Simulation summary

compound  case  method  remark  result
the aqueous cleavage of the Ge-N bond of GeF3-NHGe(OH)3 (a cluster model of the oxidised surface of a nitride of Ge) by HF  3 further explicit waters, etchant at 1 mol/L, associative path  PBE0-D3(BJ)/SMD//B3LYP-D4  this method missed its lab check  complexation free energy at 25 °C (reactant complex minus separated reactants) 16.6 kJ mol⁻¹; G_rel of the Ge–O bond-forming, H-transfer transition state TS1 (25 °C, zero at separated reactants) 24.2 kJ mol⁻¹; Gibbs free energy of the first intermediate (adduct) relative to the separated reactants at 25 °C -1.4 kJ mol⁻¹; free energy of intermediate 2 (an adduct) with respect to the isolated reactants at 25 °C 6.9 kJ mol⁻¹; free energy of adduct intermediate IM3 with respect to the isolated reactants at 25 °C -21.9 kJ mol⁻¹; ΔG‡(TS4) vs. separated reactants, Ge-F forms, H transfer, 25 °C -6.7 kJ mol⁻¹
the aqueous cleavage of the Ge-Ge bond of Ge(GeH3)(OH)F-GeH3 (a cluster model of germanium) by OH⁻  3 further explicit waters, etchant at 1 mol/L, associative path  B3LYP-D4/C-PCM  this method missed its lab check; ωB97M-V's barriers for Ge and SiGe are far above those from measured etch rates  ΔG at 25 °C from the lower to the upper of the two points defining the ωB97M-V barrier 77.3 kJ mol⁻¹
hexagonal lanthanum sesquioxide  yttrium incorporated on the lanthanum sublattice adjacent to zirconium incorporated on the lanthanum sublattice, charge 0, spin 1/2, about Cs symmetry, nucleus: La with 7 O at 2.37 to 2.97 Å, 3.62 Å from the atom with the most spin, mean of 2 alike  HSE  this charge is never the stable one; the isotropic part lacks core polarization  isotropic hyperfine constant a_iso of ¹³⁹La -11.4 MHz; anisotropic ¹³⁹La hyperfine coupling constant b (A∥ = a + 2b) 3.59 MHz
reaction Rh(CH2CHCHCH2)(Cp)* → Rh(CH2CHCHCH)(Cp)* + H* on Rh(100)  -  rev-vdW-DF2  this method puts whole depositions too far uphill; an adsorbate's ring lies on the surface, and has nearly left its metal  ΔE of reaction with adsorbates at infinite separation -0.36 eV